Relaxed structures from a DFT study of these cases:
- MoCl5 adsorbed on a full inhibitor layer of pyridine (bound by pyridine → C5H4N* + ½ H2; 4.2 per nm²) on bare Pt(111)
- the reaction MoCl5 → MoCl4* + Cl* at a full inhibitor layer of pyridine (bound by pyridine → C5H4N* + ½ H2; 4.2 per nm²) on bare Pt(111)
- the reaction [C5H4N]* + MoCl5 → Cl* + [C5H4N]MoCl4* at a full inhibitor layer of pyridine (bound by pyridine → C5H4N* + ½ H2; 4.2 per nm²) on bare Pt(111)
- MoCl5 adsorbed on a full inhibitor layer of pyridine (bound by pyridine → C5H4N* + ½ H2; 4.2 per nm²), less one molecule per cell, on bare Pt(111)
- the reaction MoCl5 → MoCl4* + Cl* at a full inhibitor layer of pyridine (bound by pyridine → C5H4N* + ½ H2; 4.2 per nm²), less one molecule per cell, on bare Pt(111)

They can include metastable forms and reference structures, such as a clean host or a free molecule. Learned potentials proposed many of the starting structures, and made any amorphous part.

A slab (C35Cl5H28MoN7Pt100, net moment 2 μB), relaxed in r2SCAN+rVV10 with the first 50 atoms held:
176
Lattice="13.878 0 0 -6.939 12.0187 0 0 0 30" pbc="T T F"
Pt 0 1.602 6
Pt 2.776 1.602 6
Pt 5.551 1.602 6
Pt 8.327 1.602 6
Pt 11.102 1.602 6
Pt -1.388 4.006 6
Pt 1.388 4.006 6
Pt 4.163 4.006 6
Pt 6.939 4.006 6
Pt 9.715 4.006 6
Pt -2.776 6.41 6
Pt 0 6.41 6
Pt 2.776 6.41 6
Pt 5.551 6.41 6
Pt 8.327 6.41 6
Pt -4.163 8.814 6
Pt -1.388 8.814 6
Pt 1.388 8.814 6
Pt 4.163 8.814 6
Pt 6.939 8.814 6
Pt -5.551 11.217 6
Pt -2.776 11.217 6
Pt 0 11.217 6
Pt 2.776 11.217 6
Pt 5.551 11.217 6
Pt 1.388 0.801 8.266
Pt 4.163 0.801 8.266
Pt 6.939 0.801 8.266
Pt 9.715 0.801 8.266
Pt 12.49 0.801 8.266
Pt 0 3.205 8.266
Pt 2.776 3.205 8.266
Pt 5.551 3.205 8.266
Pt 8.327 3.205 8.266
Pt 11.102 3.205 8.266
Pt -1.388 5.609 8.266
Pt 1.388 5.609 8.266
Pt 4.163 5.609 8.266
Pt 6.939 5.609 8.266
Pt 9.715 5.609 8.266
Pt -2.776 8.012 8.266
Pt 0 8.012 8.266
Pt 2.776 8.012 8.266
Pt 5.551 8.012 8.266
Pt 8.327 8.012 8.266
Pt -4.163 10.416 8.266
Pt -1.388 10.416 8.266
Pt 1.388 10.416 8.266
Pt 4.163 10.416 8.266
Pt 6.939 10.416 8.266
Pt 8.34 0.018 10.486
Pt 11.118 0 10.533
Pt 1.397 2.385 10.493
Pt 4.2 2.404 10.518
Pt -2.779 4.811 10.517
Pt 0.014 4.817 10.507
Pt 2.818 4.799 10.499
Pt 1.403 7.186 10.501
Pt 6.96 7.176 10.494
Pt -5.509 9.619 10.497
Pt -2.772 9.614 10.494
Pt 0.018 9.588 10.491
Pt 5.545 9.606 10.488
Pt -1.389 12 10.515
Pt 6.919 11.995 10.544
Pt 2.812 0.046 10.589
Pt 6.997 2.409 10.61
Pt 9.725 2.444 10.589
Pt 12.462 2.378 10.567
Pt 5.563 4.774 10.571
Pt 8.345 4.809 10.558
Pt -4.163 7.228 10.636
Pt -1.398 7.158 10.554
Pt 4.219 7.212 10.555
Pt 2.766 9.559 10.552
Pt 1.394 4.009 12.73
Pt 2.854 6.381 12.748
Pt -1.37 8.77 12.704
Pt 6.997 8.822 12.686
Pt 2.787 11.165 12.714
Pt 5.577 1.503 12.791
Pt 0.071 1.605 12.808
Pt -1.288 3.984 12.767
Pt -5.538 11.215 12.768
Pt 0.02 11.172 12.758
Pt 2.81 1.523 12.89
Pt 8.364 1.5 12.947
Pt 11.195 1.604 12.904
Pt 6.957 3.816 12.874
Pt 4.16 3.976 12.887
Pt 9.771 3.992 12.907
Pt -2.728 6.369 12.924
Pt 0.083 6.397 12.918
Pt 5.572 6.431 12.888
Pt 8.284 6.437 12.888
Pt -4.13 8.778 12.93
Pt 1.414 8.822 12.854
Pt 4.186 8.808 12.911
Pt -2.716 11.162 12.92
Pt 5.632 11.192 12.89
C 6.993 6.02 14.484
C 9.117 1.125 14.725
C 3.557 3.512 14.707
N 6.921 4.665 14.701
C 0.572 6.985 14.738
C 4.609 9.348 14.748
N 10.458 1.315 14.784
N 2.978 2.293 14.778
N 10.143 4.645 14.846
C -3.042 5.801 14.774
N 0.996 8.266 14.773
N -3.822 9.5 14.837
N 5.406 10.439 14.804
C -3.036 10.596 14.77
H 6.941 7.924 15.483
C 6.916 6.852 15.629
H 7.375 0.559 15.832
H 4.085 5.278 15.796
H 1.49 9.966 15.829
H 4.963 0.063 15.884
H 2.055 0.809 15.877
C 8.439 0.755 15.892
C 11.143 1.222 15.927
H 12.202 1.43 15.868
C 2.537 1.777 15.931
H 6.669 3.042 15.933
C 6.752 4.123 15.905
C 3.666 4.281 15.867
H 0.183 5.233 15.899
C 0.465 6.275 15.93
C -2.652 6.451 15.941
H -2.091 7.372 15.867
H 3.637 7.807 15.871
C 4.282 8.674 15.926
C 1.179 8.932 15.92
C 5.997 10.819 15.947
H 6.677 11.66 15.89
H 9.234 3.197 16
C 9.809 4.11 16.028
H 8.988 8.139 15.954
C -4.271 9.023 16.004
C -2.615 11.211 15.951
C 6.79 6.298 16.888
C 6.703 4.913 17.04
C 9.142 0.637 17.085
C 10.51 0.889 17.112
C 2.697 2.469 17.116
C 3.252 3.744 17.076
C 0.67 6.934 17.134
C 0.996 8.29 17.132
C 4.825 9.105 17.126
C 5.724 10.166 17.137
C 10.175 4.714 17.215
C -2.981 5.901 17.17
C -3.926 9.629 17.198
C -3.074 10.729 17.168
Cl -0.56 3.325 17.315
H 6.745 6.946 17.757
H 8.623 0.357 17.995
H 11.091 0.822 18.023
H 2.343 2.023 18.036
H 3.343 4.32 17.991
H 6.592 4.451 18.012
H 4.572 8.594 18.048
H 6.19 10.524 18.045
H -2.657 6.373 18.089
H 0.54 6.396 18.068
H 1.136 8.839 18.054
H -4.311 9.236 18.129
H -2.786 11.22 18.091
H 9.917 4.248 18.157
Cl 0.271 0.651 18.992
Mo -0.399 2.916 19.541
Cl -1.036 5.152 20.034
Cl 11.647 2.106 20.602
Cl 1.601 3.229 20.565

A slab (C35Cl5H28MoN7Pt100, net moment 2 μB), relaxed in r2SCAN+rVV10 with the first 50 atoms held:
176
Lattice="13.878 0 0 -6.939 12.0187 0 0 0 30" pbc="T T F"
Pt 0 1.602 6
Pt 2.776 1.602 6
Pt 5.551 1.602 6
Pt 8.327 1.602 6
Pt 11.102 1.602 6
Pt -1.388 4.006 6
Pt 1.388 4.006 6
Pt 4.163 4.006 6
Pt 6.939 4.006 6
Pt 9.715 4.006 6
Pt -2.776 6.41 6
Pt 0 6.41 6
Pt 2.776 6.41 6
Pt 5.551 6.41 6
Pt 8.327 6.41 6
Pt -4.163 8.814 6
Pt -1.388 8.814 6
Pt 1.388 8.814 6
Pt 4.163 8.814 6
Pt 6.939 8.814 6
Pt -5.551 11.217 6
Pt -2.776 11.217 6
Pt 0 11.217 6
Pt 2.776 11.217 6
Pt 5.551 11.217 6
Pt 1.388 0.801 8.266
Pt 4.163 0.801 8.266
Pt 6.939 0.801 8.266
Pt 9.715 0.801 8.266
Pt 12.49 0.801 8.266
Pt 0 3.205 8.266
Pt 2.776 3.205 8.266
Pt 5.551 3.205 8.266
Pt 8.327 3.205 8.266
Pt 11.102 3.205 8.266
Pt -1.388 5.609 8.266
Pt 1.388 5.609 8.266
Pt 4.163 5.609 8.266
Pt 6.939 5.609 8.266
Pt 9.715 5.609 8.266
Pt -2.776 8.012 8.266
Pt 0 8.012 8.266
Pt 2.776 8.012 8.266
Pt 5.551 8.012 8.266
Pt 8.327 8.012 8.266
Pt -4.163 10.416 8.266
Pt -1.388 10.416 8.266
Pt 1.388 10.416 8.266
Pt 4.163 10.416 8.266
Pt 6.939 10.416 8.266
Pt 8.34 0.024 10.488
Pt 11.119 0.001 10.534
Pt 1.395 2.384 10.494
Pt 4.196 2.399 10.519
Pt -2.781 4.816 10.52
Pt 0.011 4.819 10.51
Pt 2.813 4.796 10.498
Pt 1.383 7.192 10.5
Pt 4.184 7.226 10.517
Pt 6.961 7.178 10.488
Pt -5.511 9.61 10.505
Pt -2.779 9.606 10.496
Pt 0.008 9.593 10.492
Pt 5.546 9.605 10.488
Pt -1.39 12.004 10.513
Pt 6.919 11.991 10.546
Pt 2.807 0.039 10.584
Pt 7.002 2.412 10.619
Pt 9.728 2.448 10.59
Pt 12.463 2.378 10.566
Pt 5.56 4.758 10.563
Pt 8.349 4.812 10.556
Pt -1.409 7.159 10.558
Pt 2.755 9.573 10.552
Pt 9.702 7.225 10.681
Pt 1.39 4.005 12.733
Pt 2.83 6.38 12.74
Pt -1.374 8.772 12.707
Pt 6.988 8.796 12.697
Pt 2.786 11.17 12.717
Pt 5.583 1.524 12.788
Pt 0.071 1.596 12.807
Pt -1.287 3.976 12.769
Pt 5.522 6.425 12.766
Pt -5.536 11.195 12.769
Pt 0.018 11.183 12.754
Pt 2.81 1.519 12.879
Pt 11.196 1.595 12.906
Pt 6.97 3.86 12.888
Pt 4.162 3.979 12.899
Pt 9.787 3.988 12.912
Pt -2.714 6.361 12.947
Pt 0.082 6.398 12.933
Pt 8.252 6.413 12.931
Pt 1.407 8.829 12.851
Pt 4.179 8.806 12.897
Pt -2.718 11.167 12.898
Pt 5.634 11.183 12.891
Pt 8.363 1.512 12.954
Pt -4.129 8.755 12.971
C 7.332 5.95 14.643
C 9.118 1.125 14.729
C 3.519 3.509 14.705
C 0.583 6.998 14.746
C 4.644 9.305 14.735
N 10.461 1.307 14.787
N 2.965 2.278 14.769
N 7.028 4.631 14.759
C -3.01 5.77 14.792
N 1.016 8.277 14.772
N 5.418 10.413 14.8
C -2.995 10.621 14.757
N 10.168 4.62 14.856
N -3.764 9.516 14.86
H 7.242 7.834 15.662
H 5.028 0.111 15.812
H 7.376 0.569 15.841
H 2.063 0.769 15.849
H 3.973 5.289 15.802
C 7.14 6.762 15.769
H 3.715 7.729 15.843
H 1.549 9.974 15.812
C 8.441 0.758 15.898
C 11.149 1.209 15.929
H 12.208 1.413 15.868
C 2.517 1.749 15.914
H 6.431 3.008 15.87
C 6.663 4.065 15.912
C 3.58 4.283 15.867
H 0.198 5.255 15.921
C 0.489 6.295 15.944
H -2.054 7.329 15.899
C 4.348 8.604 15.905
C 1.229 8.944 15.913
C 6.01 10.79 15.943
C -2.533 11.25 15.915
H 6.668 11.649 15.892
H 9.214 3.189 15.996
C 9.801 4.094 16.033
C -2.628 6.415 15.966
H 9.14 8.138 16.039
C -4.142 9.037 16.052
C 6.802 6.187 16.984
C 9.146 0.634 17.089
C 10.516 0.877 17.114
C 2.635 2.446 17.101
C 3.152 3.737 17.068
C 6.587 4.815 17.071
C 0.721 6.955 17.142
C 1.063 8.307 17.13
C 4.894 9.029 17.105
C 5.766 10.113 17.125
C 10.146 4.701 17.224
C -2.99 5.876 17.189
C -3.748 9.649 17.227
C -2.921 10.766 17.155
Cl -0.588 3.361 17.305
H 6.697 6.813 17.863
H 8.627 0.357 18
H 11.1 0.805 18.023
H 2.274 1.994 18.015
H 3.205 4.319 17.982
H 6.323 4.336 18.004
H 4.659 8.501 18.023
H 1.228 8.857 18.047
H 6.228 10.47 18.035
H -2.677 6.348 18.113
H 0.6 6.421 18.079
H -2.595 11.263 18.061
H 9.859 4.243 18.162
H -4.077 9.246 18.175
Cl 0.133 0.672 18.999
Mo -0.452 2.961 19.534
Cl -0.996 5.225 20.019
Cl 11.551 2.234 20.58
Cl 1.556 3.199 20.567

A slab (C35Cl5H28MoN7Pt100, net moment 2.6 μB), relaxed in r2SCAN+rVV10 with the first 50 atoms held:
176
Lattice="13.878 0 0 -6.939 12.0187 0 0 0 30" pbc="T T F"
Pt 0 1.602 6
Pt 2.776 1.602 6
Pt 5.551 1.602 6
Pt 8.327 1.602 6
Pt 11.102 1.602 6
Pt -1.388 4.006 6
Pt 1.388 4.006 6
Pt 4.163 4.006 6
Pt 6.939 4.006 6
Pt 9.715 4.006 6
Pt -2.776 6.41 6
Pt 0 6.41 6
Pt 2.776 6.41 6
Pt 5.551 6.41 6
Pt 8.327 6.41 6
Pt -4.163 8.814 6
Pt -1.388 8.814 6
Pt 1.388 8.814 6
Pt 4.163 8.814 6
Pt 6.939 8.814 6
Pt -5.551 11.217 6
Pt -2.776 11.217 6
Pt 0 11.217 6
Pt 2.776 11.217 6
Pt 5.551 11.217 6
Pt 1.388 0.801 8.266
Pt 4.163 0.801 8.266
Pt 6.939 0.801 8.266
Pt 9.715 0.801 8.266
Pt 12.49 0.801 8.266
Pt 0 3.205 8.266
Pt 2.776 3.205 8.266
Pt 5.551 3.205 8.266
Pt 8.327 3.205 8.266
Pt 11.102 3.205 8.266
Pt -1.388 5.609 8.266
Pt 1.388 5.609 8.266
Pt 4.163 5.609 8.266
Pt 6.939 5.609 8.266
Pt 9.715 5.609 8.266
Pt -2.776 8.012 8.266
Pt 0 8.012 8.266
Pt 2.776 8.012 8.266
Pt 5.551 8.012 8.266
Pt 8.327 8.012 8.266
Pt -4.163 10.416 8.266
Pt -1.388 10.416 8.266
Pt 1.388 10.416 8.266
Pt 4.163 10.416 8.266
Pt 6.939 10.416 8.266
Pt 8.331 0.018 10.479
Pt 11.12 0.004 10.527
Pt 1.39 2.39 10.486
Pt 4.193 2.407 10.515
Pt -0.006 4.82 10.539
Pt 2.817 4.806 10.486
Pt 8.353 4.806 10.549
Pt 1.389 7.179 10.5
Pt 6.959 7.171 10.491
Pt -5.513 9.611 10.493
Pt -2.78 9.611 10.494
Pt 0.007 9.585 10.484
Pt 2.765 9.555 10.535
Pt 5.543 9.602 10.485
Pt -1.401 12.001 10.514
Pt 6.92 11.993 10.529
Pt 2.805 0.047 10.587
Pt 6.987 2.415 10.602
Pt 9.721 2.447 10.592
Pt 12.454 2.386 10.58
Pt -2.755 4.795 10.57
Pt 5.559 4.777 10.569
Pt -4.162 7.218 10.635
Pt -1.405 7.155 10.572
Pt 4.216 7.212 10.555
Pt 1.421 4.027 12.695
Pt 2.847 6.391 12.747
Pt -1.389 8.773 12.708
Pt 6.989 8.81 12.684
Pt 0.003 11.171 12.746
Pt 2.771 11.157 12.697
Pt 0.068 1.55 12.772
Pt 5.563 1.506 12.793
Pt 1.402 8.825 12.816
Pt -5.546 11.193 12.766
Pt 2.805 1.512 12.885
Pt 8.338 1.499 12.922
Pt 11.138 1.56 12.91
Pt 6.944 3.818 12.87
Pt -1.274 3.958 12.873
Pt 4.164 3.977 12.881
Pt 9.748 3.992 12.917
Pt -2.746 6.375 12.947
Pt 5.564 6.432 12.888
Pt 8.271 6.429 12.885
Pt -4.14 8.773 12.931
Pt 4.175 8.802 12.91
Pt -2.729 11.163 12.92
Pt 5.611 11.172 12.875
Pt 0.084 6.426 12.986
C 6.988 6.017 14.484
C 9.03 1.128 14.716
C 3.493 3.548 14.685
N 6.898 4.662 14.7
N 1.006 8.368 14.746
C 4.6 9.342 14.746
N 10.375 1.269 14.809
N 2.901 2.335 14.765
C -3.094 5.809 14.788
C 0.554 7.095 14.797
N -3.84 9.506 14.838
N 5.405 10.429 14.793
C -3.082 10.623 14.768
N 10.089 4.655 14.85
Cl -0.714 3.432 15.119
H 6.952 7.92 15.485
C 6.911 6.847 15.63
H 1.537 10.142 15.648
H 3.977 5.349 15.738
H 7.226 0.646 15.759
H 1.863 0.92 15.845
C 3.527 4.367 15.818
C 1.206 9.127 15.829
H 6.703 11.639 15.847
H 4.845 0.143 15.877
C 8.295 0.787 15.858
C 2.342 1.889 15.898
H 6.595 3.043 15.923
C 6.697 4.121 15.899
H -2.126 7.359 15.896
H 3.618 7.821 15.888
C 4.277 8.678 15.931
C 6.019 10.802 15.925
C -2.703 11.27 15.947
C 11.019 1.119 15.972
H 12.084 1.299 15.956
H 9.201 3.184 15.989
C 9.781 4.093 16.024
C -2.685 6.436 15.963
H 8.996 8.127 15.959
C -4.285 9.027 16.006
H 0.131 5.455 16.117
C 0.435 6.492 16.052
C 6.759 6.293 16.886
C 2.375 2.653 17.049
C 2.97 3.91 17.001
C 6.643 4.91 17.035
C 8.953 0.621 17.068
C 10.332 0.791 17.129
C 1.017 8.594 17.089
C 4.848 9.099 17.121
C 5.765 10.146 17.116
C 10.174 4.666 17.218
C -2.984 5.854 17.184
C 0.664 7.251 17.192
C -3.966 9.652 17.197
C -3.154 10.783 17.164
H 6.715 6.94 17.755
H 1.903 2.281 17.947
H 2.978 4.538 17.885
H 8.396 0.365 17.963
H 6.511 4.448 18.004
H 4.606 8.588 18.047
H 1.18 9.212 17.963
H 6.257 10.476 18.02
H 10.88 0.671 18.053
H -2.649 6.319 18.104
H -4.34 9.248 18.129
H -2.885 11.29 18.085
H 9.918 4.179 18.15
H 0.548 6.791 18.167
Cl -0.258 0.963 18.849
Cl -0.215 4.361 19.027
Mo -1.232 2.621 20.119
Cl 10.36 2.535 20.391
Cl -0.63 2.458 22.295

A slab (C35Cl5H28MoN7Pt100, net moment 2.8 μB), relaxed in r2SCAN+rVV10 with the first 50 atoms held:
176
Lattice="13.878 0 0 -6.939 12.0187 0 0 0 30" pbc="T T F"
Pt 0 1.602 6
Pt 2.776 1.602 6
Pt 5.551 1.602 6
Pt 8.327 1.602 6
Pt 11.102 1.602 6
Pt -1.388 4.006 6
Pt 1.388 4.006 6
Pt 4.163 4.006 6
Pt 6.939 4.006 6
Pt 9.715 4.006 6
Pt -2.776 6.41 6
Pt 0 6.41 6
Pt 2.776 6.41 6
Pt 5.551 6.41 6
Pt 8.327 6.41 6
Pt -4.163 8.814 6
Pt -1.388 8.814 6
Pt 1.388 8.814 6
Pt 4.163 8.814 6
Pt 6.939 8.814 6
Pt -5.551 11.217 6
Pt -2.776 11.217 6
Pt 0 11.217 6
Pt 2.776 11.217 6
Pt 5.551 11.217 6
Pt 1.388 0.801 8.266
Pt 4.163 0.801 8.266
Pt 6.939 0.801 8.266
Pt 9.715 0.801 8.266
Pt 12.49 0.801 8.266
Pt 0 3.205 8.266
Pt 2.776 3.205 8.266
Pt 5.551 3.205 8.266
Pt 8.327 3.205 8.266
Pt 11.102 3.205 8.266
Pt -1.388 5.609 8.266
Pt 1.388 5.609 8.266
Pt 4.163 5.609 8.266
Pt 6.939 5.609 8.266
Pt 9.715 5.609 8.266
Pt -2.776 8.012 8.266
Pt 0 8.012 8.266
Pt 2.776 8.012 8.266
Pt 5.551 8.012 8.266
Pt 8.327 8.012 8.266
Pt -4.163 10.416 8.266
Pt -1.388 10.416 8.266
Pt 1.388 10.416 8.266
Pt 4.163 10.416 8.266
Pt 6.939 10.416 8.266
Pt 8.331 0.016 10.482
Pt 1.392 2.378 10.495
Pt 4.192 2.396 10.512
Pt -2.758 4.8 10.549
Pt 0.009 4.82 10.502
Pt 2.814 4.803 10.481
Pt 1.381 7.193 10.498
Pt 4.191 7.228 10.516
Pt 6.965 7.174 10.485
Pt -5.517 9.609 10.5
Pt -2.785 9.602 10.495
Pt 0.005 9.588 10.493
Pt 5.55 9.607 10.484
Pt -1.397 11.998 10.512
Pt 4.176 12.01 10.535
Pt 2.802 0.034 10.589
Pt 13.861 0 10.587
Pt 6.99 2.415 10.612
Pt 9.718 2.443 10.582
Pt 12.462 2.373 10.552
Pt 5.56 4.762 10.556
Pt 8.356 4.809 10.551
Pt -1.414 7.159 10.563
Pt 2.757 9.564 10.554
Pt 9.703 7.216 10.675
Pt 1.443 4.04 12.669
Pt 2.839 6.399 12.741
Pt -1.383 8.768 12.713
Pt 6.981 8.777 12.698
Pt 2.757 11.145 12.719
Pt 0.04 1.497 12.822
Pt 5.573 1.512 12.788
Pt -1.355 3.989 12.754
Pt 5.526 6.422 12.769
Pt -5.528 11.141 12.785
Pt 0 11.164 12.758
Pt 2.821 1.495 12.875
Pt 8.321 1.495 12.927
Pt 11.103 1.541 12.883
Pt 6.954 3.856 12.892
Pt 4.177 3.981 12.873
Pt 9.737 3.986 12.915
Pt 0.074 6.412 12.923
Pt 8.245 6.404 12.932
Pt 1.393 8.817 12.862
Pt 4.172 8.792 12.917
Pt 5.601 11.137 12.893
Pt -2.727 11.153 12.906
Pt -2.745 6.368 12.968
Pt -4.134 8.743 12.97
C 7.32 5.954 14.643
C 9.029 1.11 14.717
C 3.516 3.531 14.673
N 10.37 1.286 14.803
N 2.988 2.289 14.761
Cl -0.257 2.975 14.782
N 7.007 4.637 14.763
C -3.02 5.743 14.801
C 0.579 6.966 14.753
N 1.008 8.248 14.784
C 4.631 9.301 14.758
N 5.394 10.417 14.804
C -2.992 10.595 14.764
N 10.136 4.604 14.855
N -3.746 9.479 14.864
H 3.923 5.356 15.709
H 7.25 7.844 15.655
H 5.013 0.095 15.823
H 7.246 0.567 15.766
C 3.545 4.347 15.806
C 7.134 6.774 15.766
H 1.54 9.947 15.823
C 8.31 0.748 15.861
H 2.124 0.793 15.892
C 2.544 1.79 15.923
H 6.391 3.026 15.881
C 6.632 4.081 15.918
H 0.224 5.212 15.943
H -1.998 7.245 15.928
H 3.724 7.736 15.9
C 4.339 8.625 15.942
C 1.23 8.914 15.923
C 5.969 10.838 15.94
C -2.526 11.219 15.923
H 6.624 11.698 15.859
C 11.015 1.191 15.971
H 12.073 1.411 15.953
H 9.173 3.17 15.982
C 9.794 4.051 16.026
C -2.581 6.337 15.984
C 0.505 6.256 15.954
H 9.197 8.07 16.038
C -4.093 8.974 16.055
C 3.107 3.837 17.018
C 6.786 6.208 16.982
C 8.976 0.618 17.072
C 10.344 0.86 17.136
C 2.624 2.535 17.084
C 6.555 4.838 17.073
C 0.762 6.917 17.148
C 1.091 8.271 17.141
C 4.86 9.097 17.137
C 5.71 10.199 17.139
C 10.206 4.6 17.225
C -2.899 5.754 17.2
C -3.683 9.573 17.231
C -2.881 10.708 17.162
H 3.133 4.446 17.915
H 6.679 6.84 17.857
H 8.43 0.341 17.968
H 2.288 2.108 18.017
H 6.275 4.366 18.006
H 6.159 10.574 18.049
H 10.893 0.794 18.066
H -2.546 6.198 18.124
H 0.688 6.372 18.083
H 4.624 8.593 18.068
H 1.274 8.818 18.057
H -2.555 11.202 18.07
H 9.934 4.114 18.152
H -3.992 9.154 18.18
Cl -0.784 2.943 18.283
Cl -5.647 11.883 19.027
Mo 0.031 1.569 19.917
Cl 12.019 0.313 20.491
Cl 1.68 2.991 20.752

A slab (C35Cl5H28MoN7Pt100, net moment 1.4 μB), relaxed in r2SCAN+rVV10 with the first 50 atoms held:
176
Lattice="13.878 0 0 -6.939 12.0187 0 0 0 30" pbc="T T F"
Pt 0 1.602 6
Pt 2.776 1.602 6
Pt 5.551 1.602 6
Pt 8.327 1.602 6
Pt 11.102 1.602 6
Pt -1.388 4.006 6
Pt 1.388 4.006 6
Pt 4.163 4.006 6
Pt 6.939 4.006 6
Pt 9.715 4.006 6
Pt -2.776 6.41 6
Pt 0 6.41 6
Pt 2.776 6.41 6
Pt 5.551 6.41 6
Pt 8.327 6.41 6
Pt -4.163 8.814 6
Pt -1.388 8.814 6
Pt 1.388 8.814 6
Pt 4.163 8.814 6
Pt 6.939 8.814 6
Pt -5.551 11.217 6
Pt -2.776 11.217 6
Pt 0 11.217 6
Pt 2.776 11.217 6
Pt 5.551 11.217 6
Pt 1.388 0.801 8.266
Pt 4.163 0.801 8.266
Pt 6.939 0.801 8.266
Pt 9.715 0.801 8.266
Pt 12.49 0.801 8.266
Pt 0 3.205 8.266
Pt 2.776 3.205 8.266
Pt 5.551 3.205 8.266
Pt 8.327 3.205 8.266
Pt 11.102 3.205 8.266
Pt -1.388 5.609 8.266
Pt 1.388 5.609 8.266
Pt 4.163 5.609 8.266
Pt 6.939 5.609 8.266
Pt 9.715 5.609 8.266
Pt -2.776 8.012 8.266
Pt 0 8.012 8.266
Pt 2.776 8.012 8.266
Pt 5.551 8.012 8.266
Pt 8.327 8.012 8.266
Pt -4.163 10.416 8.266
Pt -1.388 10.416 8.266
Pt 1.388 10.416 8.266
Pt 4.163 10.416 8.266
Pt 6.939 10.416 8.266
Pt 2.789 0.018 10.446
Pt 5.583 0.044 10.457
Pt 8.35 0.012 10.498
Pt 1.404 2.406 10.474
Pt 12.459 2.391 10.531
Pt -2.774 4.833 10.498
Pt 0.037 4.844 10.503
Pt 2.839 4.79 10.524
Pt 1.395 7.203 10.51
Pt 6.968 7.161 10.488
Pt 4.164 7.257 10.507
Pt -5.51 9.574 10.491
Pt -2.759 9.558 10.482
Pt 5.55 9.596 10.482
Pt 4.156 11.993 10.544
Pt 6.912 12.008 10.516
Pt 9.723 2.435 10.567
Pt 5.567 4.753 10.572
Pt 8.342 4.786 10.561
Pt -1.39 7.188 10.641
Pt -0.014 9.553 10.552
Pt 2.738 9.609 10.602
Pt 4.201 2.439 10.662
Pt 6.979 2.413 10.663
Pt 9.707 7.179 10.654
Pt -2.748 11.207 12.616
Pt -1.266 4.014 12.706
Pt 2.835 6.367 12.732
Pt 5.52 6.402 12.694
Pt 6.973 8.751 12.707
Pt -5.502 11.134 12.693
Pt -0.024 11.163 12.699
Pt 0.098 1.606 12.767
Pt 2.813 1.557 12.8
Pt 11.283 1.616 12.845
Pt 1.439 3.992 12.772
Pt 5.658 11.199 12.803
Pt 8.361 1.53 12.922
Pt 5.571 1.556 12.932
Pt 9.806 3.939 12.875
Pt -4.181 8.707 12.897
Pt 1.397 8.787 12.912
Pt 4.193 8.838 12.926
Pt 2.705 11.178 12.867
Pt 6.948 3.901 12.954
Pt -2.726 6.332 12.97
Pt 8.238 6.341 12.964
Pt 0.081 6.397 12.965
Pt -1.469 8.811 12.964
Pt 4.106 3.974 13.221
C 9.354 0.566 14.484
N 10.608 1.092 14.689
C -2.214 9.276 14.744
C 4.745 9.429 14.725
N 5.522 10.533 14.717
N 10.275 4.469 14.817
C -2.95 5.652 14.8
C 7.737 5.805 14.799
C 0.621 6.902 14.794
N 1.165 8.139 14.83
N -3.561 9.149 14.787
N 7.221 4.559 14.854
Cl 2.379 0.302 15.04
H 5.049 6.172 14.982
Cl 5.503 1.069 15.182
C 3.87 4.379 15.159
Cl 0.252 2.775 15.414
H 0.687 11.802 15.497
C 8.639 0.137 15.63
C 4.472 5.553 15.665
H 6.789 11.846 15.685
H -5.352 9.408 15.771
H -0.496 9.913 15.842
C 6.161 10.974 15.807
C 11.185 1.14 15.889
H 12.177 1.57 15.935
H 6.548 2.93 15.929
H 9.437 2.915 15.871
C 4.505 8.801 15.941
C -4.275 9.436 15.883
C -1.556 9.73 15.887
H 1.948 9.725 15.882
C 10.031 3.811 15.953
C 6.956 3.931 16.008
H 0.089 5.188 15.962
C -2.531 6.21 16.006
C 0.482 6.194 15.989
C 7.927 6.494 15.998
H -2.03 7.165 16.005
H 8.324 7.493 15.97
H 3.846 7.951 15.955
C 1.523 8.734 15.972
N 3.167 3.649 16.065
Mo 2.11 1.876 16.679
C 9.221 0.208 16.882
C 10.52 0.696 17.021
C 4.411 5.908 16.995
C -2.273 9.978 17.047
C 6.003 10.335 17.023
C 5.133 9.255 17.09
C -3.654 9.818 17.055
C 10.49 4.292 17.166
C 7.183 4.561 17.216
C -2.728 5.512 17.187
C 7.661 5.865 17.205
C 0.832 6.803 17.184
C 1.35 8.094 17.185
C 3.001 4.092 17.326
H 4.981 6.753 17.346
H 1.72 11.901 17.752
C 3.62 5.18 17.872
H -4.25 10.077 17.92
H -1.766 10.352 17.928
H 6.522 10.724 17.888
H 11.025 0.75 17.976
H 2.322 3.525 17.996
H 4.949 8.767 18.043
Cl 3.912 1.168 18.084
H 10.298 3.726 18.068
H 6.961 4.032 18.134
H -2.374 5.93 18.124
H 0.7 6.265 18.117
H 7.841 6.396 18.134
H 1.635 8.599 18.099
Cl 0.555 1.039 18.29
H 3.486 5.439 18.913
